Computed values

r²SCAN predicts that Ni<sub>2</sub>InO<sub>4</sub>(210) surface in Fd-3m, no. 227 has a surface energy per unit area of 1.38 J m-2.
r²SCAN predicts that HoRhGe<sub>2</sub>(105) surface in Immm, no. 71 has a surface energy per unit area of 1.19 J m-2.
GGA-PBEsol gives Ti<sub>3</sub>SiB<sub>4</sub>(10-12) surface in P-6m2, no. 187 a surface energy per unit area of 3.10 J m-2.
r²SCAN predicts that Ir<sub>2</sub>B<sub>3</sub>(10-11) surface in P6<sub>3</sub>/mmc, no. 194 has a surface energy per unit area of 1.93 J m-2.
r²SCAN gives CaPdSi<sub>3</sub>(101) surface in I4mm, no. 107 a surface energy per unit area of 1.01 J m-2.
r2SCAN+rVV10 gives In<sub>3</sub>AsSe<sub>3</sub>(100) surface in Cm, no. 8 (remark: may be polar) a surface energy per unit area of 0.62 J m-2.
r2SCAN+rVV10 predicts that CaTe<sub>2</sub>(511) surface in Pa-3, no. 205 (remark: may be polar) has a surface energy per unit area of 0.55 J m-2.
r²SCAN predicts that the (10-12) surface of CsHg2AlSe4 in P3121 has a surface energy per unit area of 0.25 J m-2.
r²SCAN predicts that magnesium dimolybdate(10-1) surface in P2<sub>1</sub>, no. 4 has a surface energy per unit area of 0.42 J m-2.
r²SCAN predicts that NaAl<sub>4</sub>W<sub>3</sub>Re<sub>4</sub>O<sub>27</sub>(100) surface in P2<sub>1</sub>, no. 4 has a surface energy per unit area of 1.02 J m-2.
r²SCAN gives Ba<sub>2</sub>Sn(100) surface in C2/m, no. 12 a surface energy per unit area of 0.40 J m-2.
r²SCAN gives PtSi<sub>2</sub>(331) surface in Fm-3m, no. 225 a surface energy per unit area of 0.95 J m-2.
r2SCAN+rVV10 predicts that Ca<sub>4</sub>Zn<sub>2</sub>Te<sub>3</sub>(01-13) surface in P-3m1, no. 164 has a surface energy per unit area of 0.53 J m-2.
r²SCAN predicts that the (110) surface of Cu7Be6 in P4/m has a surface energy per unit area of 2.10 J m-2.
r²SCAN predicts that La<sub>8</sub>Ga<sub>2</sub>Ti<sub>2</sub>O<sub>19</sub>(210) surface in Pm, no. 6 has a surface energy per unit area of 0.67 J m-2.
r²SCAN gives a (110)-oriented FeCoGe₂ surface in P2₁ a surface energy per unit area of 1.19 J m-2.